Computed values

C(0001) (P6₃/mmc) on a TaP(001) (I4₁md) substrate
functional: r2SCAN+rVV10
remark: the work of separation and contact potential missed their lab checks
separation work: 0.42 J m-2
d_min (film–substrate): 3.36 Å
Φ(C) − Φ(TaP): -0.23 eV

RuAl(110) (Pm3̄m) on a GeO₂(101̄1) (P3₁21) substrate
functional: r2SCAN+rVV10
remark: this method failed a lab check: work of separation
separation work: 1.80 J m-2

Ag(111)/LiTaO₃(112̄0) interface
functional: r2SCAN+rVV10
remark: this method failed a lab check: a work of adhesion's change between two substrates
ideal work of separation (W_sep): 0.49 J m-2
Wad (capped at 2γ_metal): 0.49 J m-2
contact angle (CA): 127 degrees

I41md NbAs(001) on Fm-3m ZrB12(100)
functional: r2SCAN+rVV10
remark: the work of separation and contact potential missed their lab checks
separation work: 2.40 J m-2
Φ(NbAs) − Φ(ZrB₁₂): -0.39 eV

Im-3 CoSb3(110) on P-4m2 CdZnTe2(100) [zincblende (110)]
functional: r2SCAN+rVV10
separation work: 0.54 J m-2
dipole-induced potential shift at the interface: 0.08 eV

NiAl(110)/LiAlO₂(100) interface
functional: r2SCAN+rVV10
remark: this method failed a lab check: a work of adhesion's change between two substrates
ideal work of separation (W_sep): 0.75 J m-2
Wad (capped at 2γ_metal): 0.75 J m-2

C2/m TaSb2(10-1) on P3121 GeO2(10-11)
functional: r2SCAN+rVV10
remark: this method failed a lab check: work of separation
separation work: 0.65 J m-2

SrZrN₂(101̄4) (R3̄m) on a GeO₂(101̄1) (P3₁21) substrate
functional: r2SCAN+rVV10
separation work: 1.23 J m-2
dipole-induced potential shift at the interface: -3.26 eV

P4/nmm LaCuOS(001) on P-43m Cu3VSe4(100)
functional: r2SCAN+rVV10
separation work: 1.16 J m-2
dipole-induced potential shift at the interface: 0.32 eV

Au(001)/Mo₂C(101) interface
functional: r2SCAN+rVV10
ideal work of separation (W_sep): 2.91 J m-2
Wad (capped at 2γ_metal): 2.79 J m-2
contact angle (CA): 0 degrees

Ru(0001)/α-cristobalite-type SiO₂(111) interface
functional: r2SCAN+rVV10
remark: this method failed a lab check: a work of adhesion's change between two substrates
ideal work of separation (W_sep): 0.32 J m-2
Wad (capped at 2γ_metal): 0.32 J m-2
contact angle (CA): 155 degrees

C(110) (Fd3̄m) on a GaSb(110) (F4̄3m) substrate
functional: r2SCAN+rVV10
separation work: 2.46 J m-2
dipole-induced potential shift at the interface: 1.75 eV

I-42d ZnSnP2(100) on P-4m2 Si3Ge(110) [diamond structure (100)]
functional: r2SCAN+rVV10
separation work: 2.38 J m-2
dipole-induced energy shift at the interface: -1.05 eV

SrO(100) (Fm3̄m) on a Cu₃TaSe₄(100) (P4̄3m) substrate
functional: r2SCAN+rVV10
separation work: 0.74 J m-2
dipole-induced potential shift at the interface: -1.68 eV

TiIr₃(111) (Pm3̄m) on a SiC₂N₄(111) (Pn3̄m) substrate
functional: r2SCAN+rVV10
remark: this method failed a lab check: work of separation
separation work: 1.10 J m-2

Os(0001)/Mo₂C(101) interface
functional: r2SCAN+rVV10
ideal work of separation (W_sep): 4.32 J m-2
Wad (capped at 2γ_metal): 4.32 J m-2
contact angle (CA): 76 degrees

Pm-3m RuAl(110) on P3221 SiO2(01-11)
functional: r2SCAN+rVV10
remark: this method failed a lab check: work of separation
separation work: 1.35 J m-2

I4mm Pb2ZrTiO6(100) [perovskite (110)] on Pnma Na2S5(110)
functional: r2SCAN+rVV10
separation work: 0.36 J m-2

I41md NbAs(001) on Fm-3m Ir(100)
functional: r2SCAN+rVV10
remark: the work of separation and contact potential missed their lab checks
separation work: 3.90 J m-2
Φ(NbAs) − Φ(Ir): -1.30 eV

Ia-3d Y3Al5O12(110) on R3m GeTe(11-20)
functional: r2SCAN+rVV10
separation work: 0.93 J m-2
dipole-induced potential shift at the interface: -1.11 eV

Zn₂SnO₄(001) (Imma) [spinel (100)] on a MgF₂(110) (P4₂/mnm) substrate
functional: r2SCAN+rVV10
separation work: 0.64 J m-2
dipole-induced potential shift at the interface: -1.10 eV

NbP(001) (I4₁md) on a RhTe(101̄0) (P6₃/mmc) substrate
functional: r2SCAN+rVV10
remark: the work of separation and contact potential missed their lab checks
separation work: 1.13 J m-2
Φ(NbP) − Φ(RhTe): -0.22 eV

P4/nmm LaCuOSe(100) on Cmcm CaPtO3(010)
functional: r2SCAN+rVV10
separation work: 1.50 J m-2

Tb(0001) (P6₃/mmc) on a BiPO₄(101̄0) (P3₁21) substrate
functional: r2SCAN+rVV10
remark: this method failed a lab check: work of separation
separation work: 3.10 J m-2

RhTe(101̄1) (P6₃/mmc) on a La₃TaO₇(110) (Cmcm) substrate
functional: r2SCAN+rVV10
remark: this method failed a lab check: work of separation
separation work: 0.56 J m-2

TaP(001) (I4₁md) on a LaCd(110) (Pm3̄m) substrate
functional: r2SCAN+rVV10
remark: the work of separation and contact potential missed their lab checks
separation work: 2.17 J m-2
Φ(TaP) − Φ(LaCd): 1.16 eV

Imma Zn2SnO4(101) [spinel (111)] on Fm-3m HfO2(111)
functional: r2SCAN+rVV10
separation work: 0.75 J m-2
dipole-induced potential shift at the interface: 1.83 eV

MnAl(001) (P4/mmm) on a Co₂FeSi(100) (Fm3̄m) substrate
functional: r2SCAN+rVV10
separation work: 5.79 J m-2
Φ(MnAl) − Φ(Co₂FeSi): 0.12 eV

Mo₂C(010) (Pbcn) on a BaSi₂O₅(100) (Pnma) substrate
functional: r2SCAN+rVV10
remark: this method failed a lab check: work of separation
separation work: 0.68 J m-2

La₂Pd₂O₅(111) (P4₂/m) on a SiO₂(100) (I4̄2d) substrate
functional: r2SCAN+rVV10
separation work: 1.48 J m-2
dipole-induced potential shift at the interface: -1.43 eV

BiScO₃(010) (Cc) on an Ag₂SeO₄(011) (Fddd) substrate
functional: r2SCAN+rVV10
separation work: 0.83 J m-2
dipole-induced potential shift at the interface: -0.87 eV

Y₂MoO₆(100) (C2/c) on a LaAlO₃(011̄2) (R3̄c) substrate
functional: r2SCAN+rVV10
separation work: 1.25 J m-2
dipole-induced potential shift at the interface: 1.76 eV